Simulation summary

amorphous SiO2 with 4.1 OH per nm², reaction O-H* + RuO4 → O-RuO3(OH)* at a full inhibitor layer of (dimethylamino)trimethylsilane (bound by SiMe3(NMe2) + H* → SiC3H9* + C2H7N; 2.8 per nm²), less one molecule per cell,, 1.45 nm² cell, gas at 10 Pa; transition-state theory on rev-vdW-DF2//r2SCAN+rVV10 (remark: not checked against measurements; one patch of a glass that a learned potential made; the slab has a lower form; with estimated vibrations); lg(k/s⁻¹) for the reaction starting from the adsorbed state, 250 °C -1.4
amorphous Si$_3$N$_4$ surface with 4.3 NH$_2$ nm⁻² and 4.3 NH nm⁻², reaction N-H* + Mo(NMe2)4 → N-Mo(NMe2)3* + HNMe2 (Mo(NMe2)4 = tetrakis(dimethylamido)molybdenum) at a full inhibitor layer of acetylacetone (enol) (bound by Hacac + NH2* → C5H7O2* + NH3; 3.4 per nm²), 10 Pa gas pressure, 1.16 nm² cell; transition-state theory on optB88-vdW//r2SCAN+rVV10 (remark: not checked against measurements; from a constrained structure, not a true saddle; its edge-sharing tetrahedra may be unusually reactive; its electronic state is in doubt; one patch of a glass that a learned potential made; the slab has a lower form; with estimated vibrations); lg(k/s⁻¹) for the reaction starting from the adsorbed state, 250 °C -58.2